Task: estimate the r2SCAN result for GaAlI₂Cl₂ (Fmm2, no. 42).
Answer: heat of formation -1.05 eV/atom

Task: estimate the HSE06 result for RaGaReN₄ (I4̄, no. 82).
Answer: calculated direct band gap 3.51 eV

Q: What does r2SCAN+rVV10 give for CaBe₂BN₃ (Amm2, no. 38)?
A: The heat of formation is -1.21 eV/atom.

Task: estimate the r2SCAN result for CaSnP₂Se₆ (P1̄, no. 2).
Answer: theoretical density 4.49 g/cm^3 and cohesive energy (E_coh) 3.39 eV/atom

Task: estimate the PBEsol result for La3PdIn5 (P-62m).
Answer: lowest principal resistivity ρ_min at 300 K (phonon scattering only) 62.96 μΩ-cm, resistivity anisotropy ρ_max/ρ_min 1.06, phonon contribution to the electrical resistivity at 77 K (Ziman formula) 12.88 μΩ-cm, temperature coefficient of the phonon-limited resistivity at 300 K 0.35 % per K, Drude scattering time τ at 300 K 17.8 fs and PBEsol plasma energy 2.05 eV

Task: estimate the r2SCAN+D4 result for yttrium dichloride (YCl₂) (C2/m, no. 12) (remark: the magnetic order is undecided).
Answer: maximum local magnetic moment 0.16 Bohr magnetons, magnetization 0.03 T, spin polarization ratio at the Fermi energy (absolute value) 41 % and energy gain of the FM state over the most stable alternative spin configuration 0.2 meV per magnetic atom

Q: What does r2SCAN give for Na₄Al₃Ge₃O₁₂I (P4̄3n, no. 218) (temperature: 300)?
A: The max. principal κ_L (300 K, BTE, r2SCAN) is 2.55 W/m-K, the average lattice thermal conductivity κ_L at 300 K without isotope scattering (Boltzmann transport equation, r2SCAN) is 2.56 W/m-K, the proportion of heat-carrying phonon scattering due to four-phonon interactions in an r2SCAN BTE calculation at 300 K is 20 % and the phonon MFP at 50% of cumulative κ_L at 300 K from the Boltzmann transport equation with r2SCAN is 66.4 nm.

Task: estimate the self-consistent phonons (a learned potential corrected by r2SCAN, on DFT's structure as the potential relaxed it when warm) result for CsTaO2F2 (P4/mmm) (temperature: 300).
Answer: temperature above which the structure is dynamically stable by SCPH with a machine-learning potential corrected to r2SCAN 1670 K